Calculated properties

crystal, symmetry, system, functional, remark, result
trigonal HfZrAsP, "P-3m1, trigonal", "(11-20) facet, thickness t = 7.4 Å", DFT-r2SCAN, -, average nearest-neighbour interatomic distance 2.542 angstrom; slab thickness between the outermost nuclei 5.982 angstrom; minimum interatomic distance 2.462 angstrom
cubic FrK2As, "Fm-3m, cubic", "(110) facet, thickness t = 8.8 Å", DFT-r2SCAN, -, average nearest-neighbour interatomic distance 3.468 angstrom; slab thickness between the outermost nuclei 6.588 angstrom; minimum interatomic distance 3.373 angstrom
FePt4Pd, -, "slab cut parallel to the (101) plane, around 11 angstroms thick, outermost platinum swapped out for gold", DFT-PBEsol, -, average nearest-neighbour interatomic distance 2.646 angstrom; z_max − z_min of the atomic positions 9.795 angstrom; separation between a replacement atom and the closest atom in the rest of the thin film 2.689 angstrom
SrCaAg, C2/m, "(110) surface, 12.1 Å film", DFT-r2SCAN, -, average nearest-neighbour interatomic distance 3.100 angstrom; slab thickness between the outermost nuclei 11.21 angstrom; minimum interatomic distance 2.940 angstrom
orthorhombic CuHgSI, "Pna21, orthorhombic", "(010) facet, thickness t = 8.3 Å", DFT-HSE06, -, average nearest-neighbour interatomic distance 2.384 angstrom; slab thickness between the outermost nuclei 6.628 angstrom; minimum interatomic distance 2.210 angstrom
tetragonal VRh, "P4/mmm, tetragonal", "(101) facet, thickness t = 10.8 Å", DFT-r2SCAN, -, average nearest-neighbour interatomic distance 2.514 angstrom; slab thickness between the outermost nuclei 8.858 angstrom; minimum interatomic distance 2.490 angstrom
tetragonal Na3TaS4, "I-42m, tetragonal", "(100) facet, thickness t = 6.2 Å", DFT-HSE06, -, average nearest-neighbour interatomic distance 2.443 angstrom; slab thickness between the outermost nuclei 4.194 angstrom; minimum interatomic distance 2.260 angstrom
InGaSe3, Cmc21, "sheet, 2 layers", r2SCAN+D3(BJ), -, average nearest-neighbour interatomic distance 2.459 angstrom; z_max − z_min of the atomic positions 17.66 angstrom; average layer spacing d_avg 10.12 angstrom
Y2Sc3GaN6, C2/m, "(100) surface, 20.6 Å film", DFT-HSE06, -, average nearest-neighbour interatomic distance 2.188 angstrom; slab thickness between the outermost nuclei 18.32 angstrom; minimum interatomic distance 2.054 angstrom
LaAu, -, "slab cut parallel to the (001) plane, around 9 angstroms thick, outermost gold swapped out for silver", DFT-PBEsol, -, average nearest-neighbour interatomic distance 2.993 angstrom; z_max − z_min of the atomic positions 7.338 angstrom; separation between a replacement atom and the closest atom in the rest of the thin film 2.896 angstrom
AuPd2InSn2, -, "slab cut parallel to the (10-10) plane, about 12 Å thick, orientation given in the ordered crystal's axes, with lead in place of the outermost tin", DFT-PBEsol, "doubtful: the cells may differ in a second way, such as a distortion that only some of them made, so their differences needn't come from the stated change", average nearest-neighbour interatomic distance 2.742 angstrom; z_max − z_min of the atomic positions 11.00 angstrom; separation between a replacement atom and the closest atom in the rest of the thin film 3.000 angstrom
monoclinic ZrTiTe3, "P21/m, monoclinic", "(010) facet, thickness t = 7.6 Å", DFT-r2SCAN, -, average nearest-neighbour interatomic distance 2.712 angstrom; slab thickness between the outermost nuclei 6.777 angstrom; minimum interatomic distance 2.578 angstrom
tetragonal Cu2MnSiS4, "I-42m, tetragonal", "(100) facet, thickness t = 7.9 Å", DFT-PBEsol, -, average nearest-neighbour interatomic distance 2.164 angstrom; slab thickness between the outermost nuclei 8.011 angstrom; minimum interatomic distance 2.072 angstrom
tetragonal In4AlP5, "I-4m2, tetragonal", "(100) facet, thickness t = 8.2 Å", DFT-HSE06, -, average nearest-neighbour interatomic distance 2.471 angstrom; slab thickness between the outermost nuclei 6.837 angstrom; minimum interatomic distance 2.335 angstrom
trigonal AlSCl, "P3m1, trigonal", "atomically thin sheet, layer count 3", HSE06+D3, -, average nearest-neighbour interatomic distance 2.143 angstrom; z_max − z_min of the atomic positions 16.00 angstrom; average layer spacing d_avg 6.478 angstrom
tetragonal Zr2PtGa2, "P4/mbm, tetragonal", "(100) facet, thickness t = 16.2 Å", DFT-r2SCAN, -, average nearest-neighbour interatomic distance 2.629 angstrom; slab thickness between the outermost nuclei 15.35 angstrom; minimum interatomic distance 2.497 angstrom
triclinic Mg5Rh4Ga2, "P-1, triclinic", "(001) facet, thickness t = 14.9 Å", DFT-r2SCAN, -, average nearest-neighbour interatomic distance 2.547 angstrom; slab thickness between the outermost nuclei 13.64 angstrom; minimum interatomic distance 2.387 angstrom
LuPo, Fm-3m, "(110) surface, 6.5 Å film", DFT-r2SCAN, -, average nearest-neighbour interatomic distance 3.043 angstrom; slab thickness between the outermost nuclei 4.601 angstrom; minimum interatomic distance 2.971 angstrom
tetragonal Y4ScAg5, "P4/mmm, tetragonal", "(110) facet, thickness t = 9.9 Å", DFT-r2SCAN, -, average nearest-neighbour interatomic distance 2.957 angstrom; slab thickness between the outermost nuclei 7.749 angstrom; minimum interatomic distance 2.817 angstrom
BaIr2Sn2, -, "slab cut parallel to the (010) plane, about 12 Å thick, orientation given in the ordered crystal's axes, with lead in place of the outermost tin", DFT-PBEsol, -, average nearest-neighbour interatomic distance 2.773 angstrom; z_max − z_min of the atomic positions 10.32 angstrom; separation between a replacement atom and the closest atom in the rest of the thin film 2.751 angstrom
Sr2Ag2Ge, -, "slab cut parallel to the (010) plane, about 12 Å thick, orientation given in the ordered crystal's axes, with cadmium in place of the outermost silver", DFT-PBEsol, -, average nearest-neighbour interatomic distance 2.918 angstrom; z_max − z_min of the atomic positions 10.69 angstrom; separation between a replacement atom and the closest atom in the rest of the thin film 2.748 angstrom
orthorhombic K2TlBr3, "Immm, orthorhombic", "(100) facet, thickness t = 9.3 Å", DFT-HSE06, -, average nearest-neighbour interatomic distance 3.182 angstrom; slab thickness between the outermost nuclei 7.083 angstrom; minimum interatomic distance 3.159 angstrom
tetragonal Ta3Ge2, "P4/mbm, tetragonal", "(100) facet, thickness t = 3.4 Å", DFT-r2SCAN, -, average nearest-neighbour interatomic distance 2.698 angstrom; slab thickness between the outermost nuclei 2.336 angstrom; minimum interatomic distance 2.665 angstrom
rhombohedral Sc2ZrN2, "R-3m, rhombohedral", "(11-20) facet, thickness t = 11.2 Å", DFT-r2SCAN, -, average nearest-neighbour interatomic distance 2.156 angstrom; slab thickness between the outermost nuclei 9.758 angstrom; minimum interatomic distance 2.020 angstrom